Relaxed structures from a DFT study of the etch step (*N)2(*NH)Si(SH) + HF(g) + H2O(g) → (*N)2SiF(SH) + *NH2 + H2O(g) (HF breaking the Si-N back bond (to *NH), with H2O as the proton's relay) on β-Si3N4(0001) with 6.0 NH2 and 6.0 NH per nm²

They can include metastable forms, forms that only their symmetry keeps from distorting, and reference structures, such as a clean host or a free molecule. Many lattices were held, and may come from another functional. Learned potentials proposed many of the starting structures, and made any amorphous part.

A slab (1 F, 47 H, 68 N, 1 O, 1 S and 45 Si atoms), relaxed in r2SCAN+rVV10 with the first 60 atoms held:
163
Lattice="13.1581 0 0 -6.5791 11.3953 0 0 0 25" pbc="T T F"
H 10.907 0.976 6
H 6.859 1.361 6
H 1.971 1.461 6
H 4.328 4.775 6
H 0.28 5.159 6
H 8.55 5.26 6
H -2.251 8.573 6
H 6.859 8.958 6
H 1.971 9.058 6
H 4.546 1.866 6.36
H -0.657 2.727 6.36
H 9.269 3.005 6.359
H -2.033 5.664 6.36
H 5.922 6.525 6.36
H 2.689 6.803 6.359
H 4.546 9.463 6.36
H -0.657 10.323 6.36
H -3.89 10.602 6.359
N 8.772 0 7.197
Si 10.487 0.212 7.197
Si 7.731 1.379 7.197
Si 1.52 2.207 7.197
N -0.203 2.392 7.197
N 4.609 2.426 7.197
N 8.752 2.779 7.197
N 2.193 3.798 7.197
Si 3.908 4.011 7.197
Si 1.152 5.177 7.197
Si 8.099 6.006 7.197
N -1.97 6.225 7.197
N 6.376 6.191 7.197
N 2.173 6.577 7.197
N -4.386 7.597 7.197
Si -2.672 7.809 7.197
Si 7.731 8.975 7.197
Si 1.52 9.804 7.197
N -0.203 9.989 7.197
N 4.609 10.023 7.197
N -4.406 10.375 7.197
N 4.386 0 8.649
N 10.985 1.02 8.649
N 1.97 1.372 8.649
N 6.783 1.406 8.649
Si 5.059 1.591 8.649
Si -1.152 2.42 8.649
Si 9.251 3.586 8.649
N -2.193 3.799 8.649
N 4.406 4.818 8.649
N 0.203 5.205 8.649
N 8.549 5.171 8.649
Si -1.52 5.389 8.649
Si 5.427 6.218 8.649
Si 2.672 7.384 8.649
N 4.386 7.597 8.649
N -2.173 8.617 8.649
N 1.97 8.969 8.649
N 6.782 9.003 8.649
Si 5.059 9.188 8.649
Si -1.152 10.017 8.649
Si -3.908 11.183 8.649
N 8.773 0 10.129
Si 10.492 0.199 10.1
Si 7.739 1.388 10.101
Si 1.508 2.207 10.102
N -0.217 2.387 10.094
N 4.616 2.413 10.094
N 8.759 2.791 10.093
N 2.193 3.796 10.127
Si 3.913 3.999 10.099
Si 1.16 5.188 10.102
Si 8.086 6.01 10.098
N -1.964 6.21 10.098
N 6.361 6.193 10.091
N 2.179 6.592 10.094
N -4.386 7.599 10.131
Si -2.664 7.798 10.105
Si 7.737 8.988 10.103
Si 1.504 9.805 10.102
N -0.22 9.988 10.094
N 4.622 10.013 10.095
N -4.401 10.392 10.095
Si -1.167 2.408 11.549
N 4.411 4.805 11.548
Si 5.41 6.213 11.547
N 4.387 0 11.647
N 10.987 1.005 11.555
N 1.953 1.371 11.564
N 6.796 1.413 11.553
Si 5.078 1.585 11.552
Si 9.245 3.602 11.551
N 10.964 3.797 11.649
N 0.219 5.21 11.553
N 8.531 5.175 11.552
Si -1.499 5.384 11.558
Si 2.663 7.406 11.554
N 4.382 7.603 11.642
N -2.173 8.599 11.559
N 1.954 8.98 11.556
N 6.797 9.016 11.559
Si 5.077 9.187 11.558
Si -1.163 10.002 11.557
Si -3.909 11.191 11.559
N -0.165 2.414 12.932
N 4.577 2.463 12.93
N 8.738 2.728 12.926
N 6.413 6.23 12.925
N -1.998 6.256 12.934
N 2.166 6.534 12.934
N -0.154 10.022 12.934
N 4.565 10.053 12.942
N -4.394 10.306 12.934
Si 10.477 0.23 13.016
Si 7.717 1.361 13.02
Si 1.525 2.231 13.005
Si 3.903 4.033 13.012
Si 1.144 5.17 13.023
Si 8.105 6.012 13.003
Si -2.67 7.821 13.033
Si 7.73 8.949 13.022
Si 1.538 9.808 13.024
N 2.2 3.803 13.14
N 8.776 0.006 13.189
N -4.379 7.584 13.181
H 9.457 2.724 13.642
H -0.502 3.081 13.628
H 2.914 6.497 13.628
H 6.079 6.912 13.609
H 4.133 9.419 13.618
H -3.647 10.267 13.63
H -0.51 10.673 13.633
H 4.262 1.835 13.666
H -2.178 5.656 13.732
N 10.971 1.112 14.447
N 6.731 1.303 14.433
N 4.317 4.928 14.424
N 0.191 5.057 14.442
N -2.232 8.71 14.442
N 6.73 8.877 14.426
N 2.101 8.981 14.43
N 8.505 5.13 14.46
H -1.245 8.904 14.547
H 11.98 1.173 14.553
H 6.081 2.057 14.603
H 7.905 4.317 14.571
H 5.284 5.168 14.583
H 1.785 8.031 14.573
H 6.043 9.607 14.555
H 1.569 0.175 14.711
H -0.394 5.81 14.776
S 2.041 1.414 14.933
H 9.803 4.179 15.146
H 0.644 4.597 15.221
H 10.573 0.688 15.281
H 7.213 1.037 15.281
H 10.799 2.954 15.287
H 3.855 4.631 15.274
H 8.395 5.732 15.273
H -2.584 8.287 15.294
H 7.221 8.673 15.287
H 2.035 9.517 15.286
O 10.456 3.739 15.756
H -2.037 5.03 16.194
F -1.825 5.966 16.378

A slab (1 F, 47 H, 68 N, 1 O, 1 S and 45 Si atoms), relaxed in r2SCAN+rVV10 with the first 60 atoms held:
163
Lattice="13.1581 0 0 -6.5791 11.3953 0 0 0 25" pbc="T T F"
H 10.907 0.976 6
H 6.859 1.361 6
H 1.971 1.461 6
H 4.328 4.775 6
H 0.28 5.159 6
H 8.55 5.26 6
H -2.251 8.573 6
H 6.859 8.958 6
H 1.971 9.058 6
H 4.546 1.866 6.36
H -0.657 2.727 6.36
H 9.269 3.005 6.359
H -2.033 5.664 6.36
H 5.922 6.525 6.36
H 2.689 6.803 6.359
H 4.546 9.463 6.36
H -0.657 10.323 6.36
H -3.89 10.602 6.359
N 8.772 0 7.197
Si 10.487 0.212 7.197
Si 7.731 1.379 7.197
Si 1.52 2.207 7.197
N -0.203 2.392 7.197
N 4.609 2.426 7.197
N 8.752 2.779 7.197
N 2.193 3.798 7.197
Si 3.908 4.011 7.197
Si 1.152 5.177 7.197
Si 8.099 6.006 7.197
N -1.97 6.225 7.197
N 6.376 6.191 7.197
N 2.173 6.577 7.197
N -4.386 7.597 7.197
Si -2.672 7.809 7.197
Si 7.731 8.975 7.197
Si 1.52 9.804 7.197
N -0.203 9.989 7.197
N 4.609 10.023 7.197
N -4.406 10.375 7.197
N 4.386 0 8.649
N 10.985 1.02 8.649
N 1.97 1.372 8.649
N 6.783 1.406 8.649
Si 5.059 1.591 8.649
Si -1.152 2.42 8.649
Si 9.251 3.586 8.649
N -2.193 3.799 8.649
N 4.406 4.818 8.649
N 0.203 5.205 8.649
N 8.549 5.171 8.649
Si -1.52 5.389 8.649
Si 5.427 6.218 8.649
Si 2.672 7.384 8.649
N 4.386 7.597 8.649
N -2.173 8.617 8.649
N 1.97 8.969 8.649
N 6.782 9.003 8.649
Si 5.059 9.188 8.649
Si -1.152 10.017 8.649
Si -3.908 11.183 8.649
N 8.775 0.005 10.127
Si 10.493 0.197 10.102
Si 7.737 1.393 10.106
Si 1.512 2.202 10.107
N -0.216 2.393 10.103
N 4.615 2.408 10.097
N 8.761 2.793 10.097
N 2.193 3.788 10.122
Si 3.913 3.995 10.098
Si 1.158 5.183 10.106
Si 8.083 6.006 10.106
N -1.96 6.215 10.091
N 6.36 6.187 10.09
N 2.172 6.589 10.087
N -4.387 7.598 10.131
Si -2.665 7.798 10.103
Si 7.738 8.987 10.101
Si 1.503 9.809 10.1
N -0.222 9.992 10.095
N 4.621 10.014 10.091
N -4.401 10.393 10.093
Si -1.206 2.424 11.514
N 4.399 4.8 11.546
Si -1.495 5.391 11.549
Si 5.399 6.204 11.54
Si 2.662 7.41 11.539
N 1.948 8.982 11.549
Si 5.073 9.17 11.544
N 4.387 0.003 11.647
N 11.011 0.988 11.571
N 1.913 1.357 11.588
N 6.806 1.426 11.566
Si 5.086 1.59 11.562
Si 9.237 3.608 11.56
N -2.198 3.808 11.602
N 0.22 5.194 11.561
N 8.518 5.175 11.568
N 4.378 7.595 11.61
N -2.169 8.59 11.562
N 6.793 9.023 11.553
Si -1.165 9.999 11.56
Si -3.906 11.186 11.558
N 4.554 2.468 12.928
N 8.785 2.729 12.944
N -2.029 6.228 12.929
N 6.391 6.232 12.917
N 2.174 6.552 12.915
N -0.161 10.019 12.939
N 4.542 9.999 12.935
N -4.369 10.274 12.927
Si 10.482 0.178 13.029
Si 7.748 1.38 13.033
Si 1.572 2.228 13.048
N -0.22 2.437 13.019
Si 3.881 4.04 13.015
Si 8.077 6.006 13.028
Si -2.686 7.794 13.024
Si 7.719 8.935 13.016
Si 1.532 9.805 13.021
N 2.168 3.814 13.124
Si 1.141 5.212 13.056
N 8.777 0 13.165
N 8.766 7.579 13.176
H -0.469 3.279 13.57
H 2.891 6.556 13.64
H 6.035 6.875 13.624
H 4.082 9.357 13.584
H -3.57 10.148 13.557
H -0.5 10.692 13.628
H -0.713 1.685 13.653
H 4.263 1.849 13.682
H 9.439 2.913 13.72
H -2.284 5.57 13.667
H 1.86 0.074 14.352
N 11.232 0.911 14.395
N 6.753 1.313 14.44
N 4.28 4.925 14.43
N -2.25 8.707 14.42
N 6.721 8.882 14.418
N 2.097 8.984 14.428
N 0.272 5.232 14.492
N 8.48 5.206 14.51
H 6.008 9.592 14.507
H 6.11 2.073 14.611
H 8.06 4.292 14.64
H 5.247 5.118 14.642
H -0.457 5.915 14.623
H 1.752 8.052 14.619
H -1.271 8.919 14.558
H 10.851 1.76 14.83
S 2.027 1.307 14.897
O 10.726 3.533 14.933
H 11.608 0.297 15.105
H 10.156 4.25 15.232
H 0.198 4.461 15.183
H 7.248 1.064 15.287
H 3.742 4.693 15.256
H 8.264 5.795 15.308
H -2.686 8.408 15.283
H 7.217 8.747 15.29
H 2.108 9.549 15.267
H -1.521 3.435 15.557
F -0.403 3.214 16.076

A slab (1 F, 47 H, 68 N, 1 O, 1 S and 45 Si atoms), relaxed in r2SCAN+rVV10 with the first 60 atoms held:
163
Lattice="13.1581 0 0 -6.5791 11.3953 0 0 0 25" pbc="T T F"
H 10.907 0.976 6
H 6.859 1.361 6
H 1.971 1.461 6
H 4.328 4.775 6
H 0.28 5.159 6
H 8.55 5.26 6
H -2.251 8.573 6
H 6.859 8.958 6
H 1.971 9.058 6
H 4.546 1.866 6.36
H -0.657 2.727 6.36
H 9.269 3.005 6.359
H -2.033 5.664 6.36
H 5.922 6.525 6.36
H 2.689 6.803 6.359
H 4.546 9.463 6.36
H -0.657 10.323 6.36
H -3.89 10.602 6.359
N 8.772 0 7.197
Si 10.487 0.212 7.197
Si 7.731 1.379 7.197
Si 1.52 2.207 7.197
N -0.203 2.392 7.197
N 4.609 2.426 7.197
N 8.752 2.779 7.197
N 2.193 3.798 7.197
Si 3.908 4.011 7.197
Si 1.152 5.177 7.197
Si 8.099 6.006 7.197
N -1.97 6.225 7.197
N 6.376 6.191 7.197
N 2.173 6.577 7.197
N -4.386 7.597 7.197
Si -2.672 7.809 7.197
Si 7.731 8.975 7.197
Si 1.52 9.804 7.197
N -0.203 9.989 7.197
N 4.609 10.023 7.197
N -4.406 10.375 7.197
N 4.386 0 8.649
N 10.985 1.02 8.649
N 1.97 1.372 8.649
N 6.783 1.406 8.649
Si 5.059 1.591 8.649
Si -1.152 2.42 8.649
Si 9.251 3.586 8.649
N -2.193 3.799 8.649
N 4.406 4.818 8.649
N 0.203 5.205 8.649
N 8.549 5.171 8.649
Si -1.52 5.389 8.649
Si 5.427 6.218 8.649
Si 2.672 7.384 8.649
N 4.386 7.597 8.649
N -2.173 8.617 8.649
N 1.97 8.969 8.649
N 6.782 9.003 8.649
Si 5.059 9.188 8.649
Si -1.152 10.017 8.649
Si -3.908 11.183 8.649
N 8.772 0.002 10.126
Si 10.489 0.192 10.095
Si 7.736 1.392 10.106
Si 1.516 2.206 10.101
N -0.21 2.395 10.095
N 4.612 2.408 10.098
N 8.761 2.79 10.095
N 2.195 3.791 10.123
Si 3.915 3.998 10.1
Si 1.159 5.184 10.107
Si 8.086 6.009 10.106
N -1.955 6.22 10.092
N 6.359 6.187 10.093
N 2.175 6.589 10.094
N -4.386 7.601 10.118
Si -2.667 7.802 10.103
Si 7.737 8.986 10.101
Si 1.501 9.807 10.102
N -0.223 9.992 10.098
N 4.619 10.009 10.094
N -4.405 10.397 10.096
Si -1.213 2.424 11.491
Si -1.498 5.396 11.548
Si 2.671 7.412 11.546
N 11.008 0.992 11.553
N 1.915 1.364 11.583
N 6.801 1.421 11.565
Si 5.081 1.586 11.56
Si 9.238 3.617 11.552
N -2.194 3.811 11.592
N 4.395 4.803 11.55
N 0.221 5.188 11.568
N 8.529 5.183 11.557
Si 5.415 6.2 11.556
N 4.388 7.593 11.631
N -2.17 8.592 11.561
N 1.95 8.98 11.552
N 6.794 9.018 11.553
Si 5.078 9.175 11.555
Si -1.167 9.999 11.564
Si -3.914 11.183 11.565
N 4.381 0.001 11.652
N 4.537 2.463 12.925
N 8.802 2.709 12.918
N -2.014 6.233 12.934
N 6.404 6.187 12.94
N 2.174 6.565 12.934
N -0.162 10.018 12.945
N 4.548 10.023 12.938
N -4.403 10.298 12.939
Si 10.469 0.198 13.009
Si 7.742 1.38 13.034
Si 1.565 2.245 13.023
N -0.227 2.416 12.997
Si 3.882 4.042 13.019
Si -2.685 7.797 13.025
Si 7.723 8.928 13.018
Si 1.531 9.805 13.024
N 2.161 3.823 13.129
Si 1.144 5.225 13.056
Si 8.099 5.991 13.052
N 8.775 7.578 13.138
N 8.772 0 13.158
H -0.678 1.605 13.594
H -0.6 3.189 13.581
H 2.907 6.546 13.642
H 6.052 6.836 13.644
H 4.101 9.383 13.598
H -3.631 10.217 13.606
H -0.498 10.687 13.64
H 4.29 1.845 13.694
H 9.345 2.98 13.737
H -2.112 5.586 13.718
N 11.237 0.964 14.36
N 4.274 4.918 14.438
N -2.26 8.7 14.429
N 6.732 8.845 14.418
N 2.105 9.003 14.439
H 1.635 0.129 14.539
N 6.763 1.345 14.452
N 8.419 5.21 14.538
N 0.325 5.355 14.548
H 6.126 2.125 14.558
H -0.213 6.212 14.617
H 1.789 8.064 14.636
H -1.289 8.934 14.585
H 6.051 9.566 14.601
H 10.949 1.894 14.683
H 7.919 4.342 14.69
H 5.238 5.119 14.663
F -2.11 3.741 14.766
H 9.382 5.032 14.812
S 1.98 1.377 14.923
H -0.266 4.616 14.924
H 11.37 0.366 15.166
H 7.35 1.294 15.281
H 3.722 4.701 15.258
H -2.718 8.408 15.282
H 7.169 8.492 15.258
H 2.081 9.579 15.272
H 9.967 3.143 15.852
O 9.24 2.632 16.292
H 9.059 3.108 17.106

A slab (1 F, 47 H, 68 N, 1 O, 1 S and 45 Si atoms), relaxed in r2SCAN+rVV10 with the first 60 atoms held:
163
Lattice="13.1581 0 0 -6.5791 11.3953 0 0 0 25" pbc="T T F"
H 10.907 0.976 6
H 6.859 1.361 6
H 1.971 1.461 6
H 4.328 4.775 6
H 0.28 5.159 6
H 8.55 5.26 6
H -2.251 8.573 6
H 6.859 8.958 6
H 1.971 9.058 6
H 4.546 1.866 6.36
H -0.657 2.727 6.36
H 9.269 3.005 6.359
H -2.033 5.664 6.36
H 5.922 6.525 6.36
H 2.689 6.803 6.359
H 4.546 9.463 6.36
H -0.657 10.323 6.36
H -3.89 10.602 6.359
N 8.772 0 7.197
Si 10.487 0.212 7.197
Si 7.731 1.379 7.197
Si 1.52 2.207 7.197
N -0.203 2.392 7.197
N 4.609 2.426 7.197
N 8.752 2.779 7.197
N 2.193 3.798 7.197
Si 3.908 4.011 7.197
Si 1.152 5.177 7.197
Si 8.099 6.006 7.197
N -1.97 6.225 7.197
N 6.376 6.191 7.197
N 2.173 6.577 7.197
N -4.386 7.597 7.197
Si -2.672 7.809 7.197
Si 7.731 8.975 7.197
Si 1.52 9.804 7.197
N -0.203 9.989 7.197
N 4.609 10.023 7.197
N -4.406 10.375 7.197
N 4.386 0 8.649
N 10.985 1.02 8.649
N 1.97 1.372 8.649
N 6.783 1.406 8.649
Si 5.059 1.591 8.649
Si -1.152 2.42 8.649
Si 9.251 3.586 8.649
N -2.193 3.799 8.649
N 4.406 4.818 8.649
N 0.203 5.205 8.649
N 8.549 5.171 8.649
Si -1.52 5.389 8.649
Si 5.427 6.218 8.649
Si 2.672 7.384 8.649
N 4.386 7.597 8.649
N -2.173 8.617 8.649
N 1.97 8.969 8.649
N 6.782 9.003 8.649
Si 5.059 9.188 8.649
Si -1.152 10.017 8.649
Si -3.908 11.183 8.649
N 8.774 0.005 10.127
Si 10.492 0.198 10.1
Si 7.737 1.392 10.105
Si 1.515 2.205 10.11
N -0.217 2.395 10.107
N 4.613 2.41 10.097
N 8.765 2.792 10.103
N 2.191 3.791 10.117
Si 3.91 3.998 10.098
Si 1.157 5.184 10.105
Si 8.084 6.005 10.104
N -1.966 6.212 10.091
N 6.36 6.181 10.093
N 2.173 6.588 10.086
N 8.771 7.596 10.129
Si -2.667 7.798 10.1
Si 7.737 8.986 10.1
Si 1.505 9.808 10.099
N -0.22 9.995 10.093
N 4.617 10.012 10.09
N -4.403 10.393 10.09
Si -1.198 2.42 11.527
N 4.393 4.8 11.547
Si 5.405 6.196 11.548
Si 2.667 7.406 11.537
N 1.951 8.978 11.546
N 6.789 9.013 11.547
Si 5.073 9.164 11.539
N 11.004 0.99 11.569
N 1.93 1.361 11.586
N 6.799 1.422 11.563
Si 5.077 1.591 11.561
Si 9.239 3.606 11.568
N -2.195 3.807 11.647
N 0.214 5.201 11.556
N 8.526 5.175 11.563
Si -1.497 5.398 11.553
N 4.384 7.588 11.612
N -2.171 8.6 11.551
Si -1.165 10.004 11.555
Si -3.91 11.182 11.557
N 4.385 0.003 11.652
N 4.542 2.475 12.924
N 8.767 2.721 12.949
N 6.4 6.211 12.931
N -2.03 6.26 12.92
N 2.176 6.551 12.91
N -0.162 10.011 12.936
N 4.54 9.994 12.926
N -4.389 10.28 12.91
Si 10.473 0.167 13.019
Si 7.734 1.363 13.029
N -0.207 2.389 13.025
Si 3.858 4.045 13.015
Si 8.092 6.013 13.019
Si -2.696 7.825 13.014
Si 7.709 8.95 13.015
Si 1.53 9.793 13.019
Si 1.58 2.212 13.058
N 2.146 3.815 13.103
Si 1.131 5.22 13.053
N 8.761 7.591 13.173
N 2.189 11.387 13.159
H -0.714 1.62 13.637
H 2.886 6.555 13.64
H 6.053 6.873 13.627
H 4.099 9.351 13.587
H -3.639 10.194 13.597
H -0.507 10.673 13.632
H 4.365 1.882 13.728
H -0.432 3.166 13.676
H -2.321 5.633 13.664
H 9.365 2.884 13.762
N 11.219 0.901 14.379
N 6.739 1.308 14.44
N 4.263 4.921 14.431
N -2.255 8.723 14.422
N 6.709 8.869 14.417
N 2.094 8.978 14.428
H 2.885 0.454 14.546
N 8.577 5.2 14.474
N 0.275 5.295 14.497
H 6.031 9.609 14.524
H 6.164 2.115 14.64
H 5.23 5.122 14.633
H -0.414 6.019 14.623
H 1.756 8.045 14.626
H -1.272 8.914 14.564
H 8.119 4.314 14.659
H 10.806 1.712 14.851
S 1.971 1.332 14.98
H 11.654 0.3 15.066
H 0.128 4.471 15.113
H 7.238 1.025 15.275
H 10.106 4.151 15.301
H 3.736 4.674 15.259
H 8.463 5.802 15.283
H -2.69 8.405 15.278
H 7.228 8.739 15.276
H 2.122 9.545 15.265
F -0.321 3.027 15.637
O 10.377 3.277 15.615
H -1.761 3.275 15.718

A slab (1 F, 47 H, 68 N, 1 O, 1 S and 45 Si atoms), relaxed in r2SCAN+rVV10 with the first 60 atoms held:
163
Lattice="13.1581 0 0 -6.5791 11.3953 0 0 0 25" pbc="T T F"
H 10.907 0.976 6
H 6.859 1.361 6
H 1.971 1.461 6
H 4.328 4.775 6
H 0.28 5.159 6
H 8.55 5.26 6
H -2.251 8.573 6
H 6.859 8.958 6
H 1.971 9.058 6
H 4.546 1.866 6.36
H -0.657 2.727 6.36
H 9.269 3.005 6.359
H -2.033 5.664 6.36
H 5.922 6.525 6.36
H 2.689 6.803 6.359
H 4.546 9.463 6.36
H -0.657 10.323 6.36
H -3.89 10.602 6.359
N 8.772 0 7.197
Si 10.487 0.212 7.197
Si 7.731 1.379 7.197
Si 1.52 2.207 7.197
N -0.203 2.392 7.197
N 4.609 2.426 7.197
N 8.752 2.779 7.197
N 2.193 3.798 7.197
Si 3.908 4.011 7.197
Si 1.152 5.177 7.197
Si 8.099 6.006 7.197
N -1.97 6.225 7.197
N 6.376 6.191 7.197
N 2.173 6.577 7.197
N -4.386 7.597 7.197
Si -2.672 7.809 7.197
Si 7.731 8.975 7.197
Si 1.52 9.804 7.197
N -0.203 9.989 7.197
N 4.609 10.023 7.197
N -4.406 10.375 7.197
N 4.386 0 8.649
N 10.985 1.02 8.649
N 1.97 1.372 8.649
N 6.783 1.406 8.649
Si 5.059 1.591 8.649
Si -1.152 2.42 8.649
Si 9.251 3.586 8.649
N -2.193 3.799 8.649
N 4.406 4.818 8.649
N 0.203 5.205 8.649
N 8.549 5.171 8.649
Si -1.52 5.389 8.649
Si 5.427 6.218 8.649
Si 2.672 7.384 8.649
N 4.386 7.597 8.649
N -2.173 8.617 8.649
N 1.97 8.969 8.649
N 6.782 9.003 8.649
Si 5.059 9.188 8.649
Si -1.152 10.017 8.649
Si -3.908 11.183 8.649
Si 10.487 0.191 10.093
Si 7.741 1.378 10.096
N -0.209 2.384 10.091
N 4.623 2.42 10.092
N 8.766 2.783 10.094
N 2.194 3.786 10.12
Si 3.907 4.002 10.093
Si 1.164 5.17 10.094
Si 8.087 6.012 10.098
N -1.959 6.214 10.093
N 6.365 6.193 10.087
N 2.164 6.588 10.09
N -4.384 7.6 10.129
Si -2.664 7.803 10.103
Si 7.738 8.993 10.101
Si 1.496 9.801 10.1
N -0.227 9.993 10.099
N 4.617 10.011 10.091
N -4.411 10.407 10.102
N 2.195 11.387 10.118
Si 1.529 2.186 10.166
N 6.81 1.391 11.546
Si -1.193 2.4 11.489
Si 9.242 3.597 11.549
N 4.375 4.848 11.518
N 0.216 5.168 11.55
Si -1.498 5.39 11.546
Si 5.405 6.219 11.535
Si 2.651 7.395 11.55
N 6.771 8.969 11.534
Si 5.063 9.171 11.545
N 10.986 0.99 11.559
Si 5.093 1.607 11.552
N -2.192 3.797 11.639
N 8.532 5.167 11.552
N 4.366 7.597 11.634
N -2.175 8.605 11.554
N 1.939 8.968 11.551
Si -1.179 10.016 11.562
Si -3.935 11.216 11.581
N 4.379 0.022 11.673
N 1.942 1.394 11.675
N 4.72 2.577 12.898
N 8.756 2.717 12.931
N 6.402 6.209 12.92
N -2.004 6.27 12.915
N 2.146 6.537 12.941
N -0.17 10.003 12.943
N 4.551 10.018 12.937
N -4.445 10.249 12.879
Si 10.463 0.186 13.017
Si 7.724 1.354 13.016
N -0.206 2.37 12.954
Si 3.912 4.069 12.988
Si 1.164 5.148 13.002
Si 8.091 5.995 13.004
Si -2.696 7.835 13.02
Si 7.694 8.911 12.997
Si 1.523 9.794 13.015
N 2.215 3.799 13.13
N 2.184 11.383 13.149
N 8.764 7.563 13.18
Si 1.619 2.189 13.342
H -0.445 3.217 13.489
H -0.691 1.655 13.581
H 2.909 6.482 13.621
H 6.063 6.872 13.619
H 4.102 9.375 13.593
H -0.514 10.663 13.64
H 4.498 2.014 13.714
H 9.385 2.87 13.716
H -2.278 5.65 13.669
H -3.883 10.363 13.714
H 3.805 0.363 14.106
N 11.166 0.928 14.409
N 6.763 1.281 14.447
N 4.283 4.972 14.416
N 0.13 5.074 14.405
N -2.247 8.694 14.437
N 6.705 8.838 14.414
N 2.104 8.987 14.424
N 8.533 5.142 14.472
H 6.038 9.591 14.514
H 8 4.286 14.599
H 5.254 5.167 14.611
H -0.317 5.95 14.648
H 1.808 8.036 14.593
H -1.275 8.907 14.604
H 6.166 2.052 14.706
S 2.879 1.036 14.817
H 10.857 1.804 14.832
F 0.937 2.476 14.941
H -1.523 4.088 15.022
H 10.083 4.319 15.03
H 11.502 0.297 15.123
H 3.81 4.612 15.237
H 0.604 4.659 15.202
H 7.231 0.896 15.256
O 10.788 3.681 15.289
H 8.365 5.746 15.272
H -2.752 8.491 15.287
H 7.243 8.734 15.266
H 2.096 9.539 15.272

A slab (1 F, 47 H, 68 N, 1 O, 1 S and 45 Si atoms), relaxed in r2SCAN+rVV10 with the first 60 atoms held:
163
Lattice="13.1581 0 0 -6.5791 11.3953 0 0 0 25" pbc="T T F"
H 10.907 0.976 6
H 6.859 1.361 6
H 1.971 1.461 6
H 4.328 4.775 6
H 0.28 5.159 6
H 8.55 5.26 6
H -2.251 8.573 6
H 6.859 8.958 6
H 1.971 9.058 6
H 4.546 1.866 6.36
H -0.657 2.727 6.36
H 9.269 3.005 6.359
H -2.033 5.664 6.36
H 5.922 6.525 6.36
H 2.689 6.803 6.359
H 4.546 9.463 6.36
H -0.657 10.323 6.36
H -3.89 10.602 6.359
N 8.772 0 7.197
Si 10.487 0.212 7.197
Si 7.731 1.379 7.197
Si 1.52 2.207 7.197
N -0.203 2.392 7.197
N 4.609 2.426 7.197
N 8.752 2.779 7.197
N 2.193 3.798 7.197
Si 3.908 4.011 7.197
Si 1.152 5.177 7.197
Si 8.099 6.006 7.197
N -1.97 6.225 7.197
N 6.376 6.191 7.197
N 2.173 6.577 7.197
N -4.386 7.597 7.197
Si -2.672 7.809 7.197
Si 7.731 8.975 7.197
Si 1.52 9.804 7.197
N -0.203 9.989 7.197
N 4.609 10.023 7.197
N -4.406 10.375 7.197
N 4.386 0 8.649
N 10.985 1.02 8.649
N 1.97 1.372 8.649
N 6.783 1.406 8.649
Si 5.059 1.591 8.649
Si -1.152 2.42 8.649
Si 9.251 3.586 8.649
N -2.193 3.799 8.649
N 4.406 4.818 8.649
N 0.203 5.205 8.649
N 8.549 5.171 8.649
Si -1.52 5.389 8.649
Si 5.427 6.218 8.649
Si 2.672 7.384 8.649
N 4.386 7.597 8.649
N -2.173 8.617 8.649
N 1.97 8.969 8.649
N 6.782 9.003 8.649
Si 5.059 9.188 8.649
Si -1.152 10.017 8.649
Si -3.908 11.183 8.649
Si 10.488 0.192 10.093
Si 7.743 1.378 10.095
N -0.207 2.384 10.09
N 4.624 2.422 10.091
N 8.768 2.782 10.094
N 2.195 3.786 10.121
Si 3.907 4.004 10.093
Si 1.163 5.171 10.095
Si 8.087 6.012 10.096
N -1.956 6.218 10.094
N 6.364 6.191 10.087
N 2.162 6.589 10.09
N -4.384 7.599 10.119
Si -2.666 7.806 10.104
Si 7.736 8.988 10.097
Si 1.496 9.801 10.1
N -0.227 9.994 10.099
N 4.615 10.01 10.091
N -4.408 10.404 10.109
N 2.196 11.387 10.118
Si 1.529 2.188 10.165
N 6.814 1.39 11.546
Si 5.099 1.611 11.55
Si -1.194 2.407 11.487
Si 9.243 3.601 11.549
N 4.371 4.853 11.517
N 8.534 5.17 11.548
Si -1.497 5.396 11.548
Si 5.406 6.22 11.535
N 6.765 8.947 11.524
Si 5.062 9.168 11.542
N 10.99 0.993 11.558
N -2.191 3.803 11.637
N 0.218 5.166 11.552
Si 2.649 7.396 11.55
N 4.363 7.595 11.637
N -2.19 8.617 11.554
N 1.94 8.969 11.551
Si -1.181 10.018 11.562
Si -3.933 11.214 11.586
N 4.381 0.028 11.672
N 1.948 1.399 11.679
N -0.204 2.383 12.949
N 4.737 2.591 12.893
N 8.756 2.724 12.932
N 6.403 6.198 12.921
N -1.99 6.284 12.915
N 2.145 6.54 12.943
N -0.167 10.012 12.942
N 4.556 10.018 12.936
N -4.481 10.275 12.895
Si 10.47 0.187 13.015
Si 7.731 1.359 13.014
Si 3.917 4.076 12.989
Si 1.163 5.152 13.006
Si 8.096 6 12.999
Si -2.699 7.839 13.033
Si 7.688 8.91 12.988
Si 1.525 9.798 13.014
N 2.22 3.804 13.139
N 8.759 7.572 13.142
N 2.19 11.386 13.149
Si 1.622 2.197 13.329
H -0.443 3.232 13.481
H -0.692 1.668 13.576
H 2.906 6.492 13.625
H 6.065 6.862 13.621
H 4.1 9.376 13.589
H -0.506 10.676 13.638
H 4.565 2.036 13.723
H 9.374 2.89 13.722
H -2.234 5.677 13.689
H -4.334 10.723 13.797
H 3.86 0.381 14.072
N 11.179 0.929 14.403
N 4.289 4.974 14.419
N 0.135 5.065 14.412
N 6.714 8.838 14.412
N 2.104 8.99 14.425
N 6.774 1.288 14.451
N 8.558 5.171 14.471
N -2.202 8.519 14.525
H 6.019 9.562 14.525
H 5.259 5.172 14.617
H 1.796 8.043 14.594
H -1.245 8.845 14.559
H 6.213 2.081 14.725
H 7.996 4.345 14.656
H -0.323 5.933 14.667
S 2.935 1.033 14.807
H 10.861 1.797 14.834
F 0.952 2.422 14.929
H -1.525 4.07 15.039
H 10.088 4.319 15.022
H -2.807 9.206 14.955
H 11.539 0.3 15.108
H 3.808 4.625 15.24
H 0.615 4.652 15.205
H 7.254 0.898 15.252
O 10.78 3.668 15.285
H 8.476 5.808 15.259
H 7.243 8.702 15.265
H 2.082 9.544 15.271
